Sc3Ir2In3 (P-62m) | BEEF-vdW (remark: doubtful: it includes the strain energy of another functional's geometry) | ΔE<sub>f</sub> -0.62 eV atom⁻¹
LaPd<sub>2</sub>Sn<sub>2</sub> (#12), (010) slab, d<sub>slab</sub> = 13.6 Å | hybrid DFT (HSE06) | calculated electronic band gap 0.00 eV
CaN<sub>6</sub>Y<sub>3</sub>Zr<sub>2</sub> (#12), (100) slab, d<sub>slab</sub> = 21.3 Å | HSE12s | calculated electronic band gap 0.00 eV
perovskite LaO<sub>3</sub>Ti (#62), fluorine incorporated on the oxygen sublattice (FO) (5-fold site), x_F = 8.33% | DFT (r2SCAN) | DOS near E<sub>F</sub> (about ±0.4 eV) 0.516 states/eV per atom
LaCrS3 (Pnma) | PET-OMat-S (machine-learned potential) | atomic volume 19.8 Å³ per atom
NaZrS2 (R-3m) | DFT (r2SCAN) | atomic volume 19.8 Å³ per atom
CsCeCuS3 (Cmcm), La substituting for Ce, 1 in 6 | DFT (r2SCAN) | substitutional energy 0.84 eV
Fe<sub>2</sub>PdPtSb<sub>4</sub>Ti<sub>4</sub> (#82) | hybrid DFT (HSE06) | formation energy referenced to the I-42d phases of Ti<sub>2</sub>FePtSb<sub>2</sub> and Ti<sub>2</sub>FePdSb<sub>2</sub> 0.406 meV/atom
HgMg<sub>2</sub>S<sub>4</sub>Zn (#160) | DFT-LDA | ΔE<sub>f</sub> -1.02 eV atom⁻¹
AuCa<sub>5</sub>Si<sub>2</sub> (#69), hafnium incorporated on the calcium sublattice (HfCa) (site 2 of 3), 1-in-20 replacement | DFT (r2SCAN) | DOS near E<sub>F</sub> (about ±0.4 eV) 0.529 states/eV per atom
chalcopyrite AlAs<sub>2</sub>Ga (#122), (110) slab, d<sub>slab</sub> = 14.0 Å | mBEEF | VBM depth below vacuum 5.58 eV
ilmenite-type ZnTiO3 (R-3), Ag substituting for Ti, 1 in 8 | r²SCAN+rVV10 | substitutional energy 11.57 eV
YInSeS2 (Cm) | B1WC (remark: doubtful: it includes the strain energy of another functional's geometry) | formation energy referenced to the P3m1 phases of YInSe<sub>3</sub> and YInS<sub>3</sub> 30.73 meV/atom
Hf<sub>3</sub>P<sub>4</sub>Ti, film with its surfaces parallel to the (11-20) planes, t ≈ 7 Å, outermost P atoms replaced with Sb | hybrid DFT (HSE06) | E<sub>vac</sub> − E<sub>F</sub> 4.22 eV
CGa<sub>2</sub>NSc<sub>4</sub> (#164), neutral hydrogen in an interstitial position (H<sub>i</sub>), 32-atom supercell, referenced to the pure elements | DFT (PBEsol) | defect formation energy -0.59 eV
HfMgMnSe<sub>4</sub> (#74), neutral vacant manganese site (VMn), 28-atom supercell, referenced to the pure elements | PET-OMat-S (machine-learned potential) | defect formation energy 1.02 eV
IPdTe (#131), sulfur incorporated on the tellurium sublattice (STe), 1-in-8 replacement | hybrid DFT (HSE06) (remark: doubtful: the cells may differ in a second way, such as a distortion that only some of them made, so their differences needn't come from the stated change) | DOS near E<sub>F</sub> (about ±0.4 eV) 0.151 states/eV per atom
La3Co2Sn7 (P2/m), Pt substituting for Co, 1 in 4 | hybrid DFT (HSE06) | DOS near E<sub>F</sub> (about ±0.4 eV) 0.438 states/eV per atom
Cd<sub>4</sub>STe<sub>4</sub>Zn (#160), (11-20) slab, d<sub>slab</sub> = 8.9 Å | DFT (r2SCAN) | VBM depth below vacuum 5.64 eV
AgBiCa (#186), (10-10) slab, d<sub>slab</sub> = 12.5 Å | DFT-LDA (remark: doubtful: it includes the strain energy of another functional's geometry) | surface energy per unit area 0.98 J/m^2
HfZn<sub>5</sub>Zr<sub>4</sub> (#123), (110) slab, d<sub>slab</sub> = 7.0 Å | optB88-vdW | DOS near E<sub>F</sub> (about ±0.2 eV) 1.016 states/eV per atom
AuKO<sub>2</sub> (#63) | hybrid DFT (HSE06) | calculated E<sub>g</sub>^dir 3.861 eV
SbScTe<sub>3</sub> (#62), (010) slab, d<sub>slab</sub> = 6.3 Å | DFT (r2SCAN) | mean distance to the closest neighbouring atom 2.746 Å | vertical distance between the film's topmost and bottommost nuclei 4.788 Å | shortest interatomic distance d<sub>min</sub> 2.638 Å
Co<sub>4</sub>IrPt (#164), (10-10) slab, d<sub>slab</sub> = 9.0 Å | DFT (r2SCAN) | E<sub>vac</sub> − E<sub>F</sub> 4.80 eV
Ga<sub>4</sub>InLa<sub>2</sub>Pd<sub>3</sub> (#21), silicon incorporated on the gallium sublattice (SiGa) (site 1 of 3), 1-in-12 replacement | SevenNet-0 (machine-learned potential) | substitutional energy -0.22 eV
As<sub>6</sub>CdGa<sub>2</sub>In<sub>5</sub>Sb<sub>2</sub> (#8), intermediate pair | hybrid DFT (HSE06) | calculated gap between the highest occupied and lowest unoccupied levels 0.000 eV
Ba3Ti2O6 (I4/mmm), Sn substituting for Ti, 1 in 6 | DFT (PBEsol) (remark: doubtful: it relaxed to a cell whose proportions differ from the given one's by over 8%) | DOS near E<sub>F</sub> (about ±0.4 eV) 0.395 states/eV per atom
Ga<sub>2</sub>Se<sub>2</sub>Te (#109), sulfur incorporated on the selenium sublattice (SSe), 1-in-12 replacement | MS0 (remark: doubtful: it includes the strain energy of another functional's geometry) | substitutional energy -0.23 eV
NbO<sub>6</sub>Sr<sub>2</sub>V (#12), barium incorporated on the strontium sublattice (Ba<sub>Sr</sub>), 1-in-6 replacement | hybrid DFT (HSE06) (remark: doubtful: it includes the strain energy of another functional's geometry) | substitutional energy 0.13 eV
LaPt3Al2 (P6/mmm), neutral Al interstitial, 36-atom cell, from the pure elements | r²SCAN+SOC (remark: doubtful: it includes the strain energy of another functional's geometry) | defect formation energy 1.90 eV
Fe2Co3Ni2 (R3m), (11-20) surface, 4.9 Å film | r²SCAN+rVV10 | calculated electronic band gap 0.00 eV
Fe<sub>2</sub>O<sub>6</sub>ScSn (#146), bismuth incorporated on the tin sublattice (BiSn), 1-in-4 replacement | hybrid DFT (HSE06) (remark: doubtful: it includes the strain energy of another functional's geometry) | substitutional energy 1.50 eV